Calculated properties

Task: estimate the PBEsol result for a neutral Hf-on-Ti antisite in Hf3Ti2Sb3 (space group P63/mcm) (32-atom cell).
Answer: DOS within ~0.4 eV of EF 0.830 states/eV per atom